DFT results

When an unsupported (101) nanosheet comprising 8 cationic layers of orthorhombic Pbcn-ZrO2 (indexed on a 5.0 × 5.6 × 5.2 Å cell, with 3 H2O taken up on each face per 41 Å² cell) is calculated with r2SCAN+rVV10 (remark: not checked against measurements; the Pbcn crystal isn't quite a minimum; sensitive to the arrangement of H; the k-mesh can miss a band edge), the ionisation energy (mean of both faces) is 6.53 eV, the electron affinity (mean of both faces) is 1.69 eV and the theoretical band gap (counting any surface states) is 4.85 eV.